{"compound": "diffusion of the O self-interstitial along the (01-12) twin boundary in corundum Al2O3", "system": "charge state of the defect: 0", "method": "HSE06", "remark": "the same calculation in r2SCAN missed its lab check", "segregation energy from the same defect in bulk Al2O3 (negative if bound) [eV]": -0.81}